Computed values

Hf1 Si1 Ta1 in #127; PBEsol; stiffness matrix element C33 314.5 GPa; stiffness matrix element C44 152.6 GPa; maximum zone-centre vibrational frequency of the computational cell 410.4 cm-1; ν (Hill average) 0.223; v_L (polycrystal) 5.238 km/s; speed of sound (shear waves, polycrystal) 3.129 km/s